{"formula": "reaction MoCp(CO)2(NO)* → MoCp(CO)2* + NO* on Mo(110) precovered with 4.6 NH per nm²", "case": "slab area 1.75 × 10⁻¹⁴ cm² per cell", "xc": "optB88-vdW//rev-vdW-DF2", "remark": "the same calculation in rev-vdW-DF2 missed its lab check on clean surfaces' barriers; the saddle has no imaginary mode on a rigid slab; a lower path, on which other bonds change too, may exist", "E_TS − E(gas-phase reactant) [eV]": -4.41, "transition-state energy relative to that on the clean surface, both referenced to the gas phase [eV]": 1.02}